## Zn at the (10-11)[1-210] symmetric tilt grain boundary in hcp Ru, substituting for Ru, 7.6 solute atoms per nm²
DFT (r2SCAN) results
nearest-neighbour Zn–Ru spacing (minimum): 2.52 Å
d_min(Zn-Zn): 2.70 Å
Q_Bader of solute Zn: 0.25 e
change in grain boundary normal expansion with respect to the clean boundary: -0.09 Å

## non-crystalline SiO2 with 4.1 surface OH groups per square nanometer, reaction O-H* + Ru(dmpd)2 → O-Ru(dmpd)* + Hdmpd (Ru(dmpd)2 = bis(2,4-dimethylpentadienyl)ruthenium), supercell area of 1.45 nm²
optB88-vdW//r²SCAN+rVV10 results
remark: not checked against measurements; one patch of a glass that a learned potential made; the slab has a lower form
energy of the adsorbed products relative to the separated reactants: -1.01 eV
net reaction energy with reactants and products at infinite separation: 0.64 eV
E(separated products) − E(separated reactants), with the surface annealed: 0.49 eV
gaseous product desorption energy: 1.65 eV

## bare Ir(111) slab, surface Ir atom (bonded to 9 Ir, and to N of the adsorbate; 0.1 Å above the adsorbate-free surface's top heavy atom; one of 3 alike) beside reacted Sn(NMe2)4 (split into C6H18N3Sn (on Ir) and C2H6N (on Ir)), surface concentration Γ = 0.98 nm⁻²
PBEsol ΔSCF on r²SCAN+rVV10 geometries results
remark: its lab check passed, but had no case like this; other products may be lower
E_B(Ir 4f7/2) (E_F = 0, calibrated to one experimental line): 60.66 eV
Ir 4f7/2 relative binding energy (substrate line set to zero): -0.14 eV

## TiN(111), with a full layer of O in the places of the next N, and H on one O in three, reaction O-H* + WF6 → O-WF5* + HF, 0.93 nm² cell, gas at 10 Pa
transition-state theory on rev-vdW-DF2//r²SCAN+rVV10 results
remark: this method missed its lab check on sticking probabilities; crowded by its periodic images; the adsorbed molecule is an ion
log10 of the net rate per site in s⁻¹ at 150 °C, ignoring competing reactions: -0.7
log10 of the net rate per site in s⁻¹ at 250 °C, ignoring competing reactions: -0.5
log10 of the net rate per site in s⁻¹ at 350 °C, ignoring competing reactions: -0.4
log10 of the net rate per site in s⁻¹ at 450 °C, ignoring competing reactions: -0.3

## Al_5 cluster on the clean GaAs(110) surface, best structure from the search, no reaction with the substrate
r²SCAN+rVV10 results
remark: this method missed its lab check; the flat form isn't level
binding energy per atom relative to isolated adatoms (positive = bound): 0.70 eV
E_form per atom (vs. bulk metal): 0.73 eV
mean adsorption energy per atom relative to free atoms (positive = exothermic): 3.00 eV
E_3 + E_2 − E_N (adsorbed clusters, N the total number of atoms): 1.52 eV

## gaseous Ti(MeCp)Br3, name: tribromo(methylcyclopentadienyl)titanium
binary-encounter-Bethe (BEB) theory on Hartree-Fock orbitals with an ωB97M-V threshold results
remark: not checked against measurements; Hartree-Fock's electronic state may differ from DFT's
maximum total EI cross section: 27.1 Å²
electron energy at the peak of the ionisation cross section: 70 eV

## Si substituting for Co at the asymmetric 61.9° grain boundary (1 -5 5)/(-7 -1 1) (Σ17) in fluorite CoSi2, lowest-energy of the configurations sampled, 3.96 antisite atoms nm⁻²
LAK + Landauer transport results
remark: the same calculation in r2SCAN missed its lab check on pure metals' clean boundaries; may not be converged
area-specific resistance: 2.34 fΩ m²
mean electron reflection probability for incidence from the (1 -5 5) grain: 65.2 %
mean electron reflection probability for incidence from the (-7 -1 1) grain: 64.7 %
Landauer–Büttiker conductance per unit area: 0.2770 ×10¹⁵ S/m²

## Sc-doped wurtzite AlN with Sc on 41.7% of cation sites, (0001) film, -1% biaxial strain, Al28Sc20N48 SQS cell, homogeneous polarization switching via the h-BN-like structure
r²SCAN+rVV10 results
remark: not checked against measurements
polarization switching barrier: 235.6 meV per formula unit
energy of the switched state referenced to the as-built state, dopants staying on the same sites: -2.8 meV per formula unit

## EtOH adsorbed on fluorinated bixbyite In2O3(111), with 3.4 bridging F per nm², adsorbed as the whole molecule, 0.56 per square nanometre
r²SCAN+rVV10 results
remark: not checked against measurements
ΔE_ads (negative means binding): -1.43 eV

## gaseous SO(OH), name: hydroxooxosulfur
ωB97X-D3(BJ) results
Hirshfeld charge of the sulfur atom: 0.32 e
Hirshfeld partial charge on the terminal oxygen bound to the central sulfur: -0.29 e
Hirshfeld partial charge of the OH fragment: -0.03 e
Hirshfeld N_α − N_β for the S atom: 0.58
Hirshfeld ρ_s of the terminal O at the central S: 0.32
spin population (Hirshfeld) of the hydroxido ligand: 0.10

## non-crystalline Al2O3 with 7.2 surface OH groups per square nanometer, Mo(CO)6 adsorbed on a full inhibitor layer of aniline (bound by aniline + OH* → C6H6N* + H2O; 4.5 per nm²), surface cell area 1.11 nm², p = 10 Pa
transition-state theory on optB88-vdW//r²SCAN+rVV10 results
remark: not checked against measurements; one patch of a glass that a learned potential made; the slab has a lower form; with estimated vibrations
log10 of the equilibrium site occupancy (fraction of sites) by the intact molecule at 250 °C, neglecting reactions: -8.9

## Cd-substituted Pbca HfO2 (antipolar orthorhombic), Cd/(all cations) = 3.12%, compensating O vacancy site fraction = 1.56%, zero external stress, random alloy modelled by one Hf31CdO63 SQS
DFT (r2SCAN) results
remark: not checked against measurements
relative energy with respect to the ferroelectric Pca2_1 phase: -14.6 meV per formula unit

## bare (0001) face of beta-Si3N4, O atom (bonded to O, and to Si of the surface) of intact adsorbed O2, surface concentration Γ = 0.67 nm⁻²
r²SCAN ΔSCF on r²SCAN+rVV10 geometries results
remark: its lab check passed, but had no case like this; the surface is metastable, as it has a lower form; at best metastable, as a reacted form is lower; less sure, as electrons probably drifted into a level that the hole pulls down
O 1s XPS binding energy referred to the vacuum level of the surface before adsorption and calibrated to a single measured peak: 537.08 eV

## amorphous Ga-Zn oxide (Ga:Zn = 1:2), O atom (bonded to 1 Ga and 2 Zn; 2.89 Å from the defect) at an O vacancy (charge +2; the missing O was bonded to 1 Ga and 2 Zn; nearest metals Zn at 2.5 Å, Zn at 2.5 Å, Ga at 2.9 Å, Ga at 3.1 Å and Ga at 3.4 Å)
DFT (r2SCAN) results
remark: not checked against measurements; a learned potential made the glass; includes a lasting rearrangement of the glass; without the cell's charged background, about 0.2 eV higher per unit of positive charge; with the core hole its sign may differ
O 1s binding energy shift without final-state effects, relative to the O average in the defect-free film: -0.24 eV
initial-state O 1s core-level binding energy shift relative to the same atom in the defect-free structure: -0.19 eV

## the reaction Mo(NH3)Cl* → Mo(NH3)* + Cl* on Mo/N-terminated β-Mo2N(001)
rev-vdW-DF2 results
Mo-Cl bond length in the transition state (breaking bond): 3.24 Å
abs(ν_imag) at the TS, rigid slab: 45 cm⁻¹
net charge on the adsorbate at the saddle point (Bader partitioning): -0.33 e
ΔZPE‡ (forward): -0.01 eV

## gas-phase dissociative electron attachment e⁻ + Sn(iPr)(NMe2)3 → Sn(NMe2)3 + iPr⁻
ωB97M-V//ωB97X-D3(BJ) results
remark: not checked against measurements
minimum energy thermochemically required for the reaction at 0 K: 2.69 eV